Simulation summary

## Ni3AgIn5 (space group No. 119), on the lattice of Au3AgIn5
DFT (r2SCAN) results
reflectance at 589 nm: 65.96 %
refractive index at 589 nm: 2.590
extinction coefficient at 589 nm: 4.189
refractive index at 193 nm: 0.645
extinction coefficient at 193 nm: 1.615

## VGaO3 (space group No. 194)
v2-sregTM results
reflectance at 589 nm: 14.17 %
refractive index at 589 nm: 2.188
extinction coefficient at 589 nm: 0.185
refractive index at 193 nm: 2.421
extinction coefficient at 193 nm: 1.291

## MgLa2C2 (space group No. 139)
OFR2 results
reflectance at 589 nm: 41.62 %
refractive index at 589 nm: 2.469
extinction coefficient at 589 nm: 2.210
refractive index at 193 nm: 1.750
extinction coefficient at 193 nm: 1.374

## La6IrO12 (space group No. 148), +3% biaxial strain in the (0001) plane
DFT (PBEsol) results
remark: doubtful: two programs disagree under PBEsol
reflectance at 589 nm: 19.39 %
extinction coefficient at 589 nm: 0.958